[phonons alone in r2SCAN, at 300 K] CaPd₃Tl₂ (P6mm): mean free path of electrons at 300 K in r2SCAN = 21.8 nm
[phonons alone in r2SCAN, at 300 K] CaCu₄Ni (P6̄m2): mean free path of electrons at 300 K in r2SCAN = 19.8 nm
[phonons alone in r2SCAN, at 300 K] Sc2PS (R-3m): mean free path of electrons at 300 K in r2SCAN = 9.4 nm
[phonons alone in r2SCAN, at 300 K] Al₂Ge₂La (P3̄m1): mean free path of electrons at 300 K in r2SCAN = 7.6 nm
[phonons alone in r2SCAN, at 300 K] CuGa₂Ti (P4/mmm): mean free path of electrons at 300 K in r2SCAN = 11.9 nm
[phonons alone in r2SCAN, at 300 K] CuP₂Sc (P2₁/m): mean free path of electrons at 300 K in r2SCAN = 10.6 nm
[phonons alone in r2SCAN, at 300 K] AlB₄Hf₃ (P6̄m2): mean free path of electrons at 300 K in r2SCAN = 11.0 nm
[phonons alone in r2SCAN, at 300 K] AlB2-type NbB2 (P6/mmm): mean free path of electrons at 300 K in r2SCAN = 6.6 nm